Computed values

a-SiO$_2$ with 4.1 OH/nm², reaction O-H* + O-Mn(C5H5)* → (O)2Mn* + CpH (later ligand exchange; following O-H* + MnCp2 → O-Mn(C5H5)* + CpH; the grafted Mn is bonded to one O and one OH of the surface), A = 1.45 nm² per surface cell; rev-vdW-DF2//r2SCAN+rVV10 (remark: r2SCAN+rVV10 missed its lab check on barriers; one patch of a glass that a learned potential made); barrier height: 0.53 eV; energy barrier of the reverse surface reaction, from adsorbed products: 0.58 eV; overall kinetic barrier for reaction and desorption (largest cumulative climb between any state and a later one): 1.12 eV
a-InGaZnO (In:Ga:Zn = 2:3:1), In atom (bonded to 5 O; 2.59 Å from the defect) at an O vacancy holding two H (charge 0; as two H on metals; the missing O was bonded to 2 In and 2 Ga; nearest metals Ga at 2.2 Å, In at 2.3 Å, In at 2.4 Å, Ga at 2.5 Å and In at 3.4 Å); DFT (r2SCAN) (remark: such values missed their lab check, which had only other elements; a learned potential made the glass); ¹¹⁵In quadrupole coupling C_Q (eQV_zz/h): 307 MHz; quadrupole asymmetry parameter η: 0.54
cleavage of the Si–Si bond in the Si cluster model SiH$_2$F-SiH$_3$ by aqueous OH⁻, microsolvated by 3 extra waters, 1 mol/L etchant, associative route; PBE0-D3(BJ)/SMD//B3LYP-D4 (remark: this method missed its lab check; rough, as its top isn't a saddle); Gibbs energy of activation at 25 °C taken as the largest increase from the reactants or any preceding minimum: 32.5 kJ/mol; base-10 logarithm of the per-bond Eyring rate in s⁻¹ at 25 °C and an etchant concentration of 1 mol L⁻¹: 7.1
HfO$_2$/SiO$_2$ (IL)/Si(110), Si atom (bonded to 4 O at 1.58 to 1.68 Å; 2.8 Å from the defect's centre; 1.5 Å into the amorphous SiO2 from the SiO2/HfO2 interface nearest the channel's upper face) at an O vacancy (charge +2; 0.6 Å into the amorphous SiO2 from the SiO2/HfO2 interface nearest the channel's upper face) in a stack; PBEsol ΔSCF on HSE06 geometries (remark: atoms' shifts narrowly missed their lab check; one small model of the interface; includes a wider rearrangement of the stack; the frozen core made Si's shifts 12% too large in test molecules; includes this model's interface dipole); Si 2p core-level shift relative to the mean binding energy inside defect-free Si: 4.20 eV; Si 2p ΔBE (initial-state part, ref. mean BE inside the Si without the defect): 2.25 eV; core-hole relaxation contribution to the Si 2p photoelectron binding-energy shift, with zero at the mean line inside the defect-free silicon: 1.95 eV
NiAl(100) slab with one H atom substituted at the Ni site 1.4 Å below its Al-terminated surface, H relaxed to one side of the vacancy, including the energy of vacancy formation; BEEF-vdW on rescaled rev-vdW-DF2 geometries (remark: the same calculation in rev-vdW-DF2 missed its lab check on pure metals; metastable, as the impurity lies lower away from the site; reference state: run without spin, though it may be magnetic); energy of the impurity at this site relative to the same kind of site 4.3 Å deep (negative means more stable here): -0.29 eV
the gas-phase protolysis SiCl4 + HBr → SiBrCl3 + HCl; transition-state theory with Eckart tunneling on CCSD(T)//ωB97X-D3(BJ) (remark: the same calculation in ωB97M-V missed its lab check on rates; its basis overbinds saddles with such heavy atoms, so the barrier is probably too low); log10 rate constant (cm3 molecule-1 s-1, 100 °C, high-P limit): -38.2; log10 rate constant (cm3 molecule-1 s-1, 200 °C, high-P limit): -32.8; log10 rate constant (cm3 molecule-1 s-1, 300 °C, high-P limit): -29.3; log10 rate constant (cm3 molecule-1 s-1, 400 °C, high-P limit): -26.7
surface reaction Rh(cyclo[CCH$_2$CH$_2$CHCHCH$_2$CH$_2$CH])_ads → Rh_ads + cyclo[CCH$_2$CH$_2$CHCHCH$_2$CH$_2$CH]_ads on Rh(100); rev-vdW-DF2 (remark: this method puts whole depositions too far uphill); ΔE$_{rxn}$ (species adsorbed separately): 0.19 eV
a free-standing (101) film of 8 cation layers cut from polar orthorhombic (Pca21) Hf0.5Zr0.5O2, polar axis c, Hf and Zr in alternate planes, with 3 NH3 taken up on each face per 37 Å² cell; r2SCAN+rVV10 (remark: not checked against measurements; it may have no barrier to the lower form; only metastable); mean bond distance to the cations for 2-coordinate NH$_2$ on the negatively polarised face: 2.28 Å; mean q$_{Bader}$ of NH$_2$ bound to 2 cations (P− surface): -0.62 e; average cation–NH$_3$ bond length for 1-fold coordinated NH$_3$ on the negative polar surface: 2.36 Å; average Bader charge of NH$_3$ coordinated to 1 cation on the negatively polarized surface: 0.04 e; mean d(M–O_2c) at the P⁻ surface: 1.99 Å; average Bader charge of O bonded to 2 cations at the negative polar face: -1.27 e
clean (100) surface of copper, C atom (bonded to H, 2 C and Ru; one of 4 alike) of intact adsorbed Ru(EtCp)2, θ = 0.99 nm⁻²; PBEsol ΔSCF on r2SCAN+rVV10 geometries (remark: not checked against measurements; partly dissociated, with a bond stretched by over 18%; a charge-transfer final state, so the main line may lie higher); core-level C 1s binding-energy shift (relative to C bonded to H, 2 C and Ru in gaseous Ru(EtCp)2, a mean over 4 such atoms, after adding the adsorbate-free surface's work function): -0.37 eV
bare Ag(111), ordered monolayer of the phosphonic acid C8H19O3P (R-PO(OH)2 → RPO3* + H2, R = octyl), 3.97 molecules per nm², 2 per cell; optB88-vdW on rev-vdW-DF2 geometries (remark: not checked against measurements; noisy by about 0.05 eV); work function of the bare surface: 4.81 eV
ordered Mg$_{0.75}$Cd$_{0.25}$Te (P$\bar{4}$3m, cubic), $\mathrm{Gd_{Mg}}$, ordered alloy; r2SCAN+rVV10 with HSE06 band edges (remark: a further charge may be stable; this method missed its lab check); lowest stable charge state: -1 e
Sn_4 on Si(111):CH$_3$, one CH$_3$ per outermost Si atom, most stable cluster geometry obtained, surface reaction not included; rev-vdW-DF2 (remark: the same calculation in r2SCAN+rVV10 missed its lab check; may include a change of the surface itself); energy to remove one atom from the cluster as an isolated adatom: 3.31 eV
gas-phase dissociation YCl3(NMe3)⁻ → YCl3⁻ + NMe3; ωB97M-V//ωB97X-D3(BJ) (remark: not checked against measurements); 0 K dissociation energy: 0.52 eV
α-AlF$_3$(01$\bar{1}$2) with a single AlF$_3$ ad-unit, ligand transfer F* + AlCl3 → Cl* + AlFCl2, which hands Cl to the added Al atom (originally bonded to 5 F), surface area of 1.92 nm² per cell; r2SCAN+rVV10; change in zero-point energy from the adsorbed state to the transition state: -0.03 eV; zero-point vibrational energy correction to the TS energy, with separated reactants as the zero of energy: 0.01 eV; zero-point energy contribution to the adsorption energy prior to reaction: 0.05 eV; zero-point energy correction to the reaction energy, from separated reactants to separated products: -0.01 eV
reaction Al(hfac)I* → Al(hfac)* + I* on Al/Cu-terminated η2-CuAl(001) (axes b < c < a), hfac: hexafluoroacetylacetonate; r2SCAN+rVV10//rev-vdW-DF2 (remark: the same calculation in rev-vdW-DF2 missed its lab check); intrinsic activation energy of the surface step, from the adsorbed reactant: 0.60 eV
gaseous SiHFCl, name: chlorofluorosilyl radical; binary-encounter-Bethe (BEB) theory on G0W0 levels//ωB97X-D3(BJ) (remark: not checked against measurements); Maxwell-averaged electron ionisation rate coefficient ⟨σv⟩ at T$_e$ = 2 eV: 1.5e-16 m³/s; Maxwell-averaged electron ionisation rate coefficient ⟨σv⟩ at T$_e$ = 3 eV: 1.3e-15 m³/s; Maxwell-averaged electron ionisation rate coefficient ⟨σv⟩ at T$_e$ = 5 eV: 9.2e-15 m³/s; Maxwell-averaged electron ionisation rate coefficient ⟨σv⟩ at T$_e$ = 10 eV: 5e-14 m³/s